DFT results

Ge (Fd-3m) with B on 1.85% of the Ge sites (8.1×10²⁰ cm⁻³) (periodic array of neutral dopants, at the undoped r2SCAN lattice, no spin-orbit coupling, conduction band edge taken at L) was studied in HSE06 on r2SCAN geometries (remark: not checked against measurements; the band edge that is followed isn't the host's outermost in this method), where its computed energy gap of the pure host crystal equals 0.752 eV. Within r2SCAN with HSE06 band edges, interstitial Al in GeSi3 (space group P-4m2) (an ordered alloy, in the growth that favours it most, with chemical potentials relative to the elements of 0 eV for Al) (remark: a lower state may be missing; the defect may not keep this charge in a larger cell; not checked against measurements) is found to have a formation energy (charge +2, Fermi level at VBM) of 2.50 eV. One Ar atom in phosphosilicate glass with one P to eight Si (modelled as Si32P4O74) (at one cell's lowest site, centred 2.88 Å from the nearest atom of the undisturbed glass, closest contact Ar to O 2.95 Å) was studied in PBE0-D3(BJ) on r2SCAN+rVV10 geometries (remark: not checked against measurements; the glass is a bond-switching model), where its ΔE_sol (free gas → dissolved state, negative if exothermic) equals -0.03 eV. The reaction O-H* + HfCp2Me2 → O-Hf(C5H5)2Me* + CH4 (HfCp2Me2 = bis(cyclopentadienyl)dimethylhafnium) at a full inhibitor layer of (dimethylamino)trimethylsilane (bound by SiMe3(NMe2) + H* → SiC3H9* + C2H7N; 2.8 per nm²), less one molecule per cell, on amorphous SiO2 with 4.1 OH per nm² (1.45 nm² cell) was studied in r2SCAN+rVV10 (remark: not checked against measurements; one patch of a glass that a learned potential made; the slab has a lower form), where its transition-state energy relative to the separated reactants equals 0.25 eV, its activation barrier from the adsorbed state equals 1.03 eV, its ΔETS, inhibited minus uninhibited surface, each at its best site equals 0.99 eV, its reaction energy from the separated reactants to the adsorbed products equals -1.69 eV and its overall energy change of reaction from isolated reactants to isolated products equals -1.65 eV. Within rev-vdW-DF2, CH3C(O)CHC(CH2)O adsorbed on Si-precovered Ru(0001) with 15.7 Si atoms per nm² (periodic surface cell of 1.59 square nanometres) (remark: this method missed its lab check on clean surfaces; the search may have missed a lower arrangement of the layer) is found to have a formation energy taking CH4(g), H2O(g) and H2(g) as reference states of 3.25 eV. Within DFT-r2SCAN, Pd on Si's site in diamond cubic Si (space group Fd-3m) (net spin 1 μB at charge +1 and 0 μB at charge 0) (remark: the spin is unsure; other motions may carry the capture; such barriers missed their lab check, and real ones can be far lower) is found to have a nonradiative electron capture barrier in the Marcus approximation, charge state +1 before capture of 0.35 eV. Within LAK on r2SCAN geometries, an In atom (neighbours O at 2.06, 2.07, 2.11 and 2.20 Å; nearest metal Zn at 3.11 Å; 2.26 Å from the defect) at an O vacancy (charge +1; the missing O was bonded to 2 In and 1 Ga; nearest metals In at 1.6 Å, In at 2.3 Å, Ga at 2.8 Å, Zn at 3.3 Å and Ga at 3.4 Å) in amorphous In-Ga-Zn oxide (In:Ga:Zn = 1:3:2) (remark: a learned potential made the glass; this form is never the stable one in HSE06) is found to have a s contribution to the local spin moment in the PAW sphere of 0.012 electrons, an atomic p spin population (PAW sphere) of 0.027 electrons and a d-projected spin population within the atomic PAW sphere of 0.009 electrons. Within DFT (LDA), a (001) superlattice of anatase TiO2 and ZrO2 (1 and 1 cation planes in turn, stress-free, space group C2, the ideal anatase cell's axes a ≤ b, single domain at 0 K and fixed strain) (remark: the same calculation in r2SCAN+rVV10 missed its lab check; the cell is polar, so this may be a frozen ferroelectric's response) is found to have a lowest principal static dielectric constant of 15.0, an intermediate principal static dielectric constant of 29.9 and a static dielectric constant κ along the highest-permittivity principal axis of 82.4. monoclinic Hf0.5Zr0.5O2, space group P21/c, doped with erbium (18.8% of cation sites) and containing 4.69% compensating oxygen vacancies (zero pressure, one Hf13Zr13Er6O61 SQS) was studied in DFT-r2SCAN (remark: not checked against measurements; the polar phase is strongly distorted; a more distorted form of the stress-free polar phase is lower), where its total energy relative to the ferroelectric orthorhombic phase (Pca21) equals -26.4 meV per formula unit. the gas-phase reaction BHCl2 → BCl + HCl was studied in CCSD(T)//PBE0-D3(BJ) (remark: the same calculation in ωB97M-V missed its lab check on main-group barriers), where its activation enthalpy ΔH‡ at 298 K, one step equals 353.1 kJ mol⁻¹. a single Mo adatom on monolayer MoS2 under 1.5% of biaxial tension was studied in r2SCAN+rVV10 (remark: this method missed its lab check on metal adatoms; one such structure, met by chance), where its adsorption energy from the free atom, once it has entered or rearranged the surface equals -2.401 eV. Within LAK on r2SCAN geometries, an O atom (bonded to 4 In at 2.11 to 2.40 Å) in amorphous In-Ga-Zn oxide (In:Ga:Zn = 3:1:1) (defect-free, quenched sample 3) (remark: such values missed their lab check; a learned potential made the glass) is found to have a C_Q(¹⁷O) of 2.79 MHz. the reactant complex of the gas-phase insertion SiH3N(CH3)2 + SiCl2 → CH3N(CH3)SiH2SiHCl2 (singlet) was studied in r2SCAN-D4//ωB97X-D3(BJ) (remark: not checked against measurements), where its enthalpy at 298 K with respect to the infinitely separated reactants equals -90.6 kJ mol⁻¹. Within transition-state theory on rev-vdW-DF2//r2SCAN+rVV10 (no better than guessing on published processes), the initial uptake of RuO4 after the inhibitor CF3COOH (100 Pa; a full layer wherever it stays) on clean TiN(100) vs. a-SiO2 with 4.1 OH/nm² (p_precursor = 10 Pa) (remark: this method missed its lab check on sticking probabilities; first steps on ideal surfaces, not a film's selectivity; one patch of a glass that a learned potential made; the limits are for a further step that takes 1 s or no time; the slab has a lower form; this approach missed its lab check on selectivity; uptake on TiN(100) is rough) is found to have a lower bound of log10 of the TiN(100)-to-SiO2 uptake-rate ratio at 150 °C of -21.2, a lower bound of log10 of the TiN(100)-to-SiO2 uptake-rate ratio at 250 °C of -17.2, a lower bound of log10 of the TiN(100)-to-SiO2 uptake-rate ratio at 350 °C of -16.0, an upper-bound log10 uptake-rate ratio TiN(100)/SiO2 at 150 °C of -8.7, an upper-bound log10 uptake-rate ratio TiN(100)/SiO2 at 250 °C of -4.8 and an upper-bound log10 uptake-rate ratio TiN(100)/SiO2 at 350 °C of -1.9. Within rev-vdW-DF2, CH2CNH adsorbed on Al-terminated RuAl(100) is found to have a smallest bond length between C of the adsorbate and Al of the surface of 2.05 Å, a smallest bond length between N of the adsorbate and Al of the surface of 1.96 Å, a C-H bond length of the adsorbed species of 1.10 Å, a length of the C–C bond in the adsorbed state of 1.43 Å, a C-N bond length of the adsorbed species of 1.34 Å and a N-H bond length of the adsorbed species of 1.03 Å. BaTiO3 (space group P4mm) (tetragonal perovskite structure, in tension along [001], other stresses relaxed) was studied in DFT-r2SCAN (remark: in r2SCAN the structure is unstable, or nearly so, even before it's strained; the structure may change to another form before the highest stress), where its true tensile stress σ at ε = 55% equals 19.1 GPa and its true tensile stress σ at ε = 57.5% equals 18.2 GPa. The reaction MoCl5 → MoCl4* + Cl* at a full inhibitor layer of 3-hexyne (bound by hexyne → C6H9* + ½ H2; 3.0 per nm²) on bare Pt(111) (1.67 nm² cell, gas at 10 Pa) was studied in transition-state theory on r2SCAN+rVV10 (remark: not checked against measurements; a surface atom is drawn up, over an unknown barrier; an unconfirmed saddle; each molecule is taken to wait as the bound ion; the adsorbed precursor is ionized, so this holds only at about one per cell; the product can fall back, so it assumes a further step that takes 1 s; with estimated vibrations), where its log10 of the site-normalized net reaction rate in s⁻¹ at 250 °C, with competing channels neglected equals -20.7, its log10 of the site-normalized net reaction rate in s⁻¹ at 400 °C, with competing channels neglected equals -17.4 and its log10 of the site-normalized net reaction rate in s⁻¹ at 550 °C, with competing channels neglected equals -16.6. A Ga vacancy (V_{Ga}) in monoclinic IGZO (InGaZnO4) (space group P2/m, #10) (Ga and Zn ordered in rows, charge 0, spin 1/2, about C1 symmetry, nucleus: O with 1 O at 1.32 Å and 1 In at 2.34 Å, part of the defect and with the most spin) was studied in PBEsol on HSE06 geometries (remark: the state is in doubt), where its isotropic part of the ¹⁷O hyperfine tensor equals -28.2 MHz, its b(¹⁷O) in A∥ = a + 2b equals -75.6 MHz, its ¹⁷O CQ equals 15.9 MHz and its net unpaired spin inside the atomic Voronoi polyhedron equals 0.454 electrons. Within PBE0-D3(BJ)//ωB97X-D3(BJ), the gas-phase dissociation n-C5H12 → CH3CHCH2CH2CH3 + H (parent molecule: pentane) (remark: not checked against measurements) is found to have an energy required to break the bond at T = 0 K of 3.99 eV. Within rev-vdW-DF2, HF adsorbed on θ-TaN(0001), with a full layer of NH in the places of the next N (coverage 1.12 per nm², intact) (remark: not checked against measurements; an idealized termination) is found to have an adsorption energy (negative if bound) of -0.39 eV. the elementary step CHCHCHC(CH)CHC* + * → CCHCHC(CH)CHC* + H* on Rh(111) was studied in RPBE//rev-vdW-DF2 (remark: not checked against measurements), where its reaction energy for separately adsorbed reactants and products equals -0.10 eV. The Rh-C pair (Rh on Cu's site and interstitial C) in cubic copper (Cu) (space group Fm-3m, #225) (periodic simulation cell of 108 sites) was studied in RPBE on rescaled r2SCAN geometries (remark: not checked against measurements), where its binding energy of the lowest-energy configuration found (positive = attractive) equals 0.553 eV. Within r2SCAN+rVV10, a polar o-phase (Pca21) ZrO2 (011) film with 8 layers of metal ions and vacuum on both sides (polar axis ∥ c, 1×2 cell (76 Å²), F⁻ added on the (+) face and O→F substitution on the (−) face, 1 each per cell) (remark: not checked against measurements; includes the effect of the field from its faces' net charge; it may have no barrier to the lower form; rough, as the bare film leaves this phase; only metastable) is found to have a total-energy change from the pristine slab per charge pair introduced at the surfaces, with HF as reactant and H2O as product (negative = exothermic) of -0.756 eV. Randomly placed Al vacancies in Os2Al3 (space group I4/mmm) (6.0 per 100 lattice sites, or 10% of the Al sites, atoms at rest, averaged over directions) was studied in PBEsol + Kubo-Greenwood (remark: not checked against measurements; spin-orbit coupling, which is left out, would probably raise it), where its residual electrical resistivity equals 108 μΩ-cm and its ρ_res/c (c = defect concentration) equals 18 μΩ cm per % of sites.